{"compound": "interstitial H at the (113) TB in C54-type TiSi₂", "system": "one solute atom per 0.72 nm², with a the shortest axis and c the longest", "method": "r2SCAN", "remark": "not checked against measurements; the fracture surfaces are metastable", "Rice-Wang strengthening energy per solute atom (positive = strengthening, negative = embrittling), solute in its most stable site on either fracture surface [eV]": -0.75, "change in work of separation per area, solute in the most favourable surface site on either side of the fracture [J/m2]": -0.17, "surface binding energy of the solute with respect to an interstitial site in bulk TiSi₂, most stable site on either fracture surface, negative for binding [eV]": -1.36}
{"compound": "niobium at the coincidence-lattice interface of molybdenum (110) with the oxygen-terminated (0001) face of α-quartz SiO₂", "system": "one solute atom per 1.19 nm², matched at 17:6 surface cells, rotated by 4.7°, SiO2 strained by -0.9% and -4.3%", "method": "PBEsol", "remark": "the same calculation in r2SCAN missed its lab check; an idealized interface, with no sites tried inside the SiO2; the partner has distorted; the conductor would break within itself first; the fracture surfaces are metastable; the bare oxygen-rich face may have a lower form", "Rice-Wang ΔW_sep per solute, solute retained on the cleaved Mo surface (< 0 embrittling) [eV]": 0.49}
{"compound": "C at the coincidence boundary between Mo (110) and Ru (0001)", "system": "one solute atom per 1.05 nm², matched at 15:16 surface cells, rotated by 24.7°, Ru strained by 3% and 0.9%", "method": "PBEsol", "remark": "the same calculation in r2SCAN missed its lab check; an idealized interface, with no sites tried inside the Ru", "Rice-Wang ΔW_sep per solute, solute retained on the cleaved Ru surface (< 0 embrittling) [eV]": -0.23}
{"compound": "Cl substituting for Si at the Σ5 (210)[001] symmetric tilt grain boundary in fluorite NiSi2", "system": "one solute atom per 1.30 nm²", "method": "RPBE", "remark": "not checked against measurements; the cut leaves faces that lie above the crystal's plain ones", "Rice-Wang strengthening energy per solute atom (positive = strengthening, negative = embrittling), solute left at its as-cleaved site [eV]": -1.78}
{"compound": "Pd at the Σ5 (210)[001] symmetric tilt grain boundary in bcc Mo", "system": "one solute atom per 0.89 nm²", "method": "PBEsol", "remark": "only its sign in r2SCAN was checked against measurements", "Rice-Wang strengthening energy per solute atom (positive = strengthening, negative = embrittling), solute left at its as-cleaved site [eV]": -0.14}
{"compound": "lead solute at the Σ7 CSL symmetric tilt boundary (321)[1̄11] in fcc gold", "system": "one solute atom per 0.95 nm²", "method": "r2SCAN", "remark": "only its sign was checked against measurements", "Rice-Wang strengthening energy per solute atom (positive = strengthening, negative = embrittling), solute in its most stable site on either fracture surface [eV]": -1.00, "change in work of separation per area, solute in the most favourable surface site on either side of the fracture [J/m2]": -0.17}
{"compound": "sigma-5 (210)[001] symmetric tilt grain boundary in fcc Ir with Zn impurity", "system": "one solute atom per 0.83 nm²", "method": "PBEsol", "remark": "only its sign in r2SCAN was checked against measurements; the fracture surfaces are metastable", "Rice-Wang strengthening energy per solute atom (positive = strengthening, negative = embrittling), solute in its most stable site on either fracture surface [eV]": -1.29}
{"compound": "Cl replacing Cu at the (112)[11̄0] STGB in θ-CuAl₂", "system": "one solute atom per 0.83 nm²", "method": "RPBE", "remark": "not checked against measurements; the fracture surfaces are metastable", "Rice-Wang strengthening energy per solute atom (positive = strengthening, negative = embrittling), solute in its most stable site on either fracture surface [eV]": -3.04}